Calculated properties

Ni4Bi3Sb in P-6m2; MACE-MPA-0 (machine-learned potential); arithmetic mean of the Voigt and Reuss shear moduli: 45.57 GPa; E_VRH: 117.3 GPa; C11: 144.7 GPa; C12: 70.53 GPa; C13: 62.80 GPa; C33: 143.8 GPa
GaAlNP in Pmm2; PBEsol; arithmetic mean of the Voigt and Reuss shear moduli: 64.32 GPa; E_VRH: 164.0 GPa; Poisson's ratio (Voigt–Reuss–Hill average): 0.275; Vickers hardness (empirical model): 9.712 GPa; aggregate compressional wave velocity V_P: 7.288 km s⁻¹; transverse acoustic velocity v_T in polycrystalline form: 4.060 km s⁻¹
Sn3Si5 in R3m; SevenNet-0 (machine-learned potential); arithmetic mean of the Voigt and Reuss shear moduli: 19.48 GPa; E_VRH: 52.63 GPa; C11: 86.38 GPa; C12: 48.67 GPa; C13: 42.11 GPa; C33: 91.07 GPa
Pb3SSeTe in P3m1; PBEsol; arithmetic mean of the Voigt and Reuss shear moduli: 29.46 GPa; E_VRH: 74.37 GPa; C11: 89.97 GPa; C12: 27.06 GPa; C13: 40.48 GPa
beta-silicon nitride, started as P63; non-SCC DFTB (tight binding); arithmetic mean of the Voigt and Reuss shear moduli: 106.3 GPa; E_VRH: 286.6 GPa; C11: 457.5 GPa; C12: 275.2 GPa; C13: 188.5 GPa; C33: 622.9 GPa [expt.: shear modulus = 123 GPa (β), Young's modulus = 310 GPa (ceramic, hot-pressed, Si3N4 > 95%), C11 = 433 GPa (β, single crystal), C12 = 195 GPa (β, single crystal), C13 = 120 GPa (β), C33 = 574 GPa (β, single crystal)]
Ge4S7Se in R3m; PET-OMAD-S (machine-learned potential); arithmetic mean of the Voigt and Reuss shear moduli: 36.61 GPa; E_VRH: 90.07 GPa; C11: 110.2 GPa; C12: 30.49 GPa; C13: 24.37 GPa; C33: 121.7 GPa
wurtzite SiGe in P63mc; PBEsol; arithmetic mean of the Voigt and Reuss shear moduli: 56.93 GPa; E_VRH: 138.5 GPa; energy relative to the P-6m2 phase: 5.72 meV atom⁻¹; Poisson's ratio (Voigt–Reuss–Hill average): 0.217; Vickers hardness (empirical model): 8.596 GPa
ScYN2 in P4/mmm; PBEsol; arithmetic mean of the Voigt and Reuss shear moduli: 141.1 GPa; E_VRH: 338.1 GPa; C11: 372.4 GPa; C12: 93.58 GPa; C13: 91.52 GPa; C33: 380.3 GPa
GaP in R-3m; PBEsol; arithmetic mean of the Voigt and Reuss shear moduli: 50.09 GPa; E_VRH: 123.1 GPa; C11: 146.1 GPa; C12: 43.10 GPa; C13: 30.29 GPa [expt.: GaP (F-43m): shear modulus = 56 GPa (polycrystal, 298 K), Young's modulus = 140 GPa]
InGaNSb in Pmm2; SevenNet-0 (machine-learned potential) (remark: doubtful: it relaxed to a cell whose proportions differ from the given one's by over 8%); arithmetic mean of the Voigt and Reuss shear moduli: 6.93 GPa; E_VRH: 19.47 GPa
fcc Fe in Fm-3m; MACE-MPA-0 (machine-learned potential) (remark: not the ground state); arithmetic mean of the Voigt and Reuss shear moduli: 75.56 GPa; E_VRH: 162.2 GPa; C11: 113.6 GPa; C12: 38.16 GPa; C44: 120.0 GPa [expt.: Young's modulus = 120 GPa (austenite (fcc), 1185 K, dynamic technique), C11 = 154 GPa (γ (fcc), single crystal, 1428 K, adiabatic, approximate), C12 = 122 GPa (fcc, 1428 K), C44 = 77 GPa (fcc, 1428 K); Fe (bcc, Im-3m): shear modulus = 81.6 GPa]
In4Sb3P in P-43m; PBEsol; arithmetic mean of the Voigt and Reuss shear moduli: 22.43 GPa; E_VRH: 58.15 GPa; C11: 67.95 GPa; C12: 37.33 GPa; C44: 28.99 GPa; Poisson's ratio (Voigt–Reuss–Hill average): 0.296